Calculated properties

* non-crystalline In-Zn oxide of metal composition In:Zn = 1:2, O atom (bonded to 1 In and 3 Zn; 3.04 Å from the defect) at interstitial H (charge +1; as a hydroxyl; nearest metals Zn at 2.2 Å, In at 2.5 Å, In at 2.7 Å, Zn at 2.8 Å and Zn at 2.9 Å): LAK on r²SCAN geometries (remark: such values missed their lab check; a learned potential made the glass) ¹⁷O quadrupolar coupling constant C_Q -2.08 MHz
* reaction AlCpI2* → AlCpI* + I* on Al/Rh-terminated RhAl(110): rev-vdW-DF2 TS Al···I distance (bond cleavage) 3.31 Å, rigid-slab imaginary frequency at the first-order saddle point, given as a positive number 14 cm^-1, q$_{ads}$(TS), net Bader charge -0.02 e, ZPVE correction to the forward barrier height -0.02 eV
* (101)-oriented alpha-cristobalite SiO$_2$ with 4.9 Q3 Si-OH surface sites per nm², band of the bend of OH bonded to Si (mixed with the Si-O stretch of OH bonded to Si; motion of the slab's own bonds; one mode per cell) at the reacting site before the step O-MoCl3(OH)* + H2O → O-MoCl2(OH)2* + HCl (earlier: MoCl5 binds at O-H and loses Cl as HCl, then H2O replaces the grafted group's Cl with OH, releasing HCl), lateral cell size 1.6 nm²: DFT (PBEsol) (remark: not checked against measurements) per-cell infrared absorption intensity for light polarized normal to the surface 0.2 km/mol
* O dangling bond with three Hf back bonds close to the interface of amorphous HfO$_2$ on monolayer MoS$_2$, 1.4 Å into the amorphous HfO2 from interface 2, total charge 0, reaction: O-H + H′2 → O-H′ + HH′: RPBE (remark: one path at one site in one model; more than one step, with one saddle converged; not checked against measurements) E$_a$,fwd 0.96 eV, reverse reaction barrier 0.96 eV